DFT results

| compound | case | functional | remark | E(+1/-1) − E_V, with E_V of amorphous InGaZnO4 [eV] |
|---|---|---|---|---|
| In on Si's site near the interface of amorphous SiO2 on amorphous InGaZnO4 | 2.1 Å into the amorphous SiO2 from interface 1, at a site bonded to 4 O | TASK | one site in one model; includes a wider rearrangement of the stack; involves a charge at which the stack's own anions bond to each other; not converged with the cell's size; its depth differs with its charge; the same calculation in HSE06 missed its lab check | 0.25 |